Computed values

| compound | case | method | remark | a_iso(²⁷Al) [MHz] | axial hyperfine coupling constant b of ²⁷Al with A∥ = a + 2b [MHz] |
|---|---|---|---|---|---|
| AlN | N_Al, charge -3, spin 1/2, about C1 symmetry, nucleus: Al with 4 N at 1.81 to 1.90 Å, 2.89 Å from the atom with the most spin | DD-PBE0 on HSE06 geometries | the isotropic part lacks core polarization | -17.8 | 1.11 |
| α-Al2O3 | (C_O–N_O) defect complex, charge +1, spin 1, about C1 symmetry, nucleus: Al with 5 O at 1.86 to 1.98 Å and 1 N at 1.96 Å, 2.76 Å from the atom with the most spin | DD-PBE0 on HSE06 geometries | the ground state is unsure; the isotropic part lacks core polarization | 36.4 | 2.90 |